Simulation summary

Crystal	Case	Functional	Remark	Reaction energy with the separated reactants as the zero of energy [eV]
bare anatase TiO₂(001) surface	etch step HF(g) → F (on 1 Ti) + H (on 1 O), with the surface's Ti-O parted (HF splitting its H-F bond, starting over Ti and O), 1.28 nm² supercell	r²SCAN+rVV10	not checked against measurements; the surface is metastable, as it has a lower form	-2.65